Computed values

## SnIr$_{2}$Hf$_{2}$Te (P$\bar{4}$m2), (112) surface
the study of adsorption in HSE06+D4 (starting from r2SCAN+rVV10's structures) results
adsorption energy of C by HSE06+D4: 3.20 eV

## GaRh$_{3}$As$_{2}$ (P2$_{1}$/m), (001) surface
the study of adsorption in HSE06+D4 (starting from r2SCAN+rVV10's structures) results
adsorption energy of C by HSE06+D4: 2.25 eV